crystal	system	theory	remark	infrared intensity (per cell, field normal to the surface) [km/mol]
amorphous SiO2 with 4.1 OH/nm²	band of the bend of OH bonded to Si (mixed with the antisymmetric Si-O stretch of OH bonded to Si; the 2nd highest in wavenumber of 3 such; one mode per cell) at the reacting site after the step (O)2Hf(NEtMe)2* + H2O → (O)2Hf(NEtMe)(OH)* + HNEtMe (earlier: Hf(NEtMe)4 binds at O-H and loses NEtMe as HNEtMe, then the grafted group loses NEtMe as HNEtMe to another O-H), cell area 1.5 nm²	rev-vdW-DF2	not checked against measurements; one small patch, and a learned potential made the glass; the product may have lower forms	15